DFT results

According to ωB97M-V/SMD//B3LYP-D4, the ring opening of Si(OH)2O(SiH2O) (a cluster model for strained SiO2) by H3PO4 in water at the Si–O bond of Si(OH)2-O (3 further explicit waters, etchant at 1 mol/L, associative path) (remark: this method missed its lab check; no saddle was found, so a constrained structure stands in for it) has an electronic energy at the second saddle point (breaking Si···O bond, 3 transfers of H) with the separated reactants taken as zero of -52.6 kJ/mol.
According to ωB97M-V/SMD//B3LYP-D4, the aqueous cleavage of the Si-O bond of Si(CH3)F2-OSiH3 (a cluster model of a low-k organosilicate) by HF2⁻ (3 further explicit waters, etchant at 1 mol/L, associative path) (remark: this method missed its lab check; the vibrations don't confirm a saddle) has a relative electronic energy of TS2 (H transfer, separated reactants as zero) of -22.3 kJ/mol and an electronic energy change from the separated reactants to transition state 3 (Si-O bond dissociation) of -14.4 kJ/mol.